[r2SCAN+SOC] Ta₇Ir₆ (R-3m, rhombohedral), Zr_Ta center (15-fold site), sublattice concentration 1/28 (remark: doubtful: it includes the strain energy of another functional's geometry): substitution energy E_sub = -0.30 eV